First-principles data

r2SCAN run on CaTi2O5 (space group Cmcm, No. 63) finished: bulk modulus = 148 GPa
r2SCAN+U run on manganese(III) orthophosphate (space group C2/c, No. 15) finished: largest atomic moment = 3.32 μB, magnetisation = 0.70 T, lead of parallel spins over the best other order = 5 meV per magnetic atom
r2SCAN run on Ba2Sr2HfZr3O12 (space group Pc, No. 7) finished: energy of formation = -3.60 eV per atom
PBEsol run on hexagonal ZrO (space group P-62m), (10-11) surface finished: work function = 3.22 eV
r2SCAN run on GdMnHf16(CN2)9N18 (space group P3) (remark: the magnetic order is undecided) finished: largest atomic moment = 6.88 μB, magnetisation = 0.07 T, lead of parallel spins over the best other order = -2 meV per magnetic atom
r2SCAN+rVV10 run on Ca2SeS (space group P63/mmc, No. 194), (11-28) slab finished: surface energy = 0.86 J/m²
r2SCAN+rVV10 run on LiLa3SnTe3 (space group Pm-3m, No. 221) finished: energy of formation = -1.52 eV per atom
r2SCAN+rVV10 run on Y2C2Te (space group Pnma, No. 62), (021) slab finished: work function = 2.90 eV
r2SCAN+rVV10 run on InHf3S6 (space group P-31m, No. 162) finished: energy of formation = -1.58 eV per atom
r2SCAN+rVV10 run on InAlSe2 (space group Pnma, No. 62) finished: volume = 27.0 Å³ per atom
r2SCAN run on Hf9W4Se (space group P63/mmc, No. 194), (11-20) slab finished: surface energy = 1.92 J/m²
r2SCAN run on Ba2PbB6O12 (space group R-3, No. 148) finished: density = 4.36 g/cm³, energy above competing phases = 6 meV/atom, cohesive energy = 6.40 eV/atom
r2SCAN+U+rVV10 run on Cu3O4 (space group C2/c) (remark: the magnetic order is undecided) finished: net moment = 0.14 μB per atom
HSE06 run on SbB3N3Cl3 (space group P21, No. 4) finished: calculated band gap = 3.48 eV
r2SCAN+U run on Mn2Sb2O7 (space group Fd-3m) finished: calculated band gap = 0.85 eV
r2SCAN run on Sc2HfN3 (space group Immm, No. 71), (150) slab finished: work function = 1.77 eV